DFT results

Task: estimate the HSE result for Ta5Mo in Cmmm.
Answer: ΔEf -0.06 eV/atom

Q: What does HSE give for Sc3ZnAl2 in P4/mmm?
A: The ΔEf is -0.48 eV/atom.

Q: What does r²SCAN give for N2Ti3W in Imm2?
A: The ΔEf is -1.13 eV/atom.

Q: What does r²SCAN give for AgMo3 in Pm-3n?
A: The ΔEf is 0.42 eV/atom.

Task: estimate the r²SCAN result for AgCl6In2Li3 in C2.
Answer: ΔEf -1.43 eV/atom

Q: What does SevenNet-0 (machine-learned potential) give for F5InZr in Imm2 (remark: doubtful)?
A: The ΔEf is -3.08 eV/atom.

Q: What does PBEsol+D3 give for AlAsIn2Sb2 in I-4m2?
A: The ΔEf is -0.12 eV/atom.

Task: estimate the AM05 result for Pt4Ta in I4/m (remark: doubtful: it includes the strain energy of another functional's geometry).
Answer: ΔEf -0.56 eV/atom

Q: What does BLYP give for Cu4Te4Zr in I-42m (remark: doubtful: it includes the strain energy of another functional's geometry)?
A: The ΔEf is -0.36 eV/atom.

Q: What does LDA give for BeSe in P4_2/mnm?
A: The ΔEf is -0.75 eV/atom.

Task: estimate the LDA result for AgCu4Li5 in Cmmm.
Answer: ΔEf -0.03 eV/atom

Q: What does r2SCAN-L give for AuPt2 in P-3m1?
A: The ΔEf is 0.03 eV/atom.

Task: estimate the HSE result for Hf4NiZn in Cmmm.
Answer: ΔEf -0.21 eV/atom

Task: estimate the LDA result for CoCu10Ni in C2/m.
Answer: ΔEf 0.06 eV/atom

Task: estimate the LDA result for K3AuSe2 in R-3c.
Answer: ΔEf -0.98 eV/atom

Q: What does LDA give for SeTeTi in Cm (remark: doubtful: it includes the strain energy of another functional's geometry)?
A: The ΔEf is -0.92 eV/atom.